Calculated properties

Within hybrid DFT (HSE06), C12H18Mn3N4O18 in P-1, triclinic is found to have a high-frequency dielectric constant ε∞ of 2.76, a refractive index (RI) of 1.66, a refractive index anisotropy (Δn) of 0.284, a below-gap reflectance of 0.062 and an optical polarizability of 44.4 Å³ per formula unit.
aluminum arsenite in R-3, rhombohedral was studied in hybrid DFT (HSE06), where its high-frequency dielectric constant ε∞ equals 3.24, its refractive index (RI) equals 1.80, its refractive index anisotropy (Δn) equals 0.115, its below-gap reflectance equals 0.082 and its optical polarizability equals 6.30 Å³ per formula unit.